| crystal | space group | method | shear modulus [GPa] | Young's modulus [GPa] | Poisson coefficient | density ρ [g cm⁻³] | modulus of hydrostatic compression [GPa] | universal anisotropy index A^U | experiment |
|---|---|---|---|---|---|---|---|---|---|
| orthorhombic Zn<sub>6</sub>Au<sub>6</sub>Sc | Immm, orthorhombic | DFT-r2SCAN | 28.2 | 78.1 | 0.38 | 12.7 | 109 | 0.70 | - |
| tetragonal Zn<sub>4</sub>Pt<sub>2</sub>Y | P4<sub>2</sub>/mnm, tetragonal | DFT-r2SCAN | 30.0 | 83.2 | 0.39 | 10.5 | 121 | 0.38 | - |
| orthorhombic InAgTeS<sub>4</sub> | Imma, orthorhombic | DFT-r2SCAN | 19.4 | 52.9 | 0.36 | 4.79 | 64.6 | 0.81 | - |
| Na4Ge2Te5 | P-1 | r²SCAN+rVV10 | 12.1 | 30.2 | 0.25 | 4.33 | 20.0 | 0.32 | - |
| monoclinic Ga<sub>2</sub>SrBa<sub>8</sub> | C2/m, monoclinic | DFT-r2SCAN | 6.6 | 16.6 | 0.26 | 3.90 | 11.3 | 0.91 | - |
| BaB2O3(OH)2 | P2/c | DFT-r2SCAN | 43.6 | 113 | 0.30 | 4.05 | 91.6 | 0.51 | BaB2O3(OH)2 (phase not stated): density = 3.3 g/cm³ (298 K) |
| YCu3Rh4O12 | Im-3 | DFT-r2SCAN | 83.8 | 225 | 0.34 | 7.23 | 239 | 0.47 | - |
| tetragonal Mo<sub>4</sub>WV<sub>4</sub> | I4/mmm, tetragonal | DFT-r2SCAN | 79.5 | 215 | 0.35 | 9.83 | 246 | 0.91 | - |
| monoclinic MoWY<sub>2</sub>Si<sub>2</sub>C | Cm, monoclinic | DFT-r2SCAN | 80.6 | 205 | 0.27 | 7.10 | 149 | 0.68 | - |
| Nb3Mn | Immm | DFT-r2SCAN | 46.8 | 125 | 0.33 | 8.21 | 125 | 0.35 | - |
| rhombohedral Sc<sub>8</sub>CP<sub>3</sub>Se<sub>3</sub> | R-3m, rhombohedral | DFT-r2SCAN | 59.2 | 144 | 0.21 | 3.88 | 83.9 | 0.28 | - |
| tetragonal Mg<sub>3</sub>K<sub>4</sub>H<sub>10</sub> | I4/mmm, tetragonal | DFT-r2SCAN | 25.0 | 58.8 | 0.18 | 1.69 | 30.3 | 0.21 | - |
| rhombohedral Ga<sub>2</sub>Au<sub>2</sub>Mg<sub>2</sub>Ca | R-3m, rhombohedral | DFT-r2SCAN | 35.5 | 90.0 | 0.27 | 7.18 | 58.5 | 0.79 | - |
| tetragonal ZnCu<sub>3</sub>Ca<sub>2</sub>P<sub>4</sub> | P-4m2, tetragonal | DFT-r2SCAN | 40.8 | 107 | 0.31 | 4.70 | 93.5 | 0.59 | - |
| BaYNiS3 | Cmcm | DFT-r2SCAN | 28.8 | 74.1 | 0.29 | 4.60 | 57.5 | 1.5 | - |
| monoclinic PtGeTe<sub>4</sub> | C2/m, monoclinic | r²SCAN+rVV10 | 23.0 | 60.5 | 0.32 | 8.26 | 50.5 | 2.4 | - |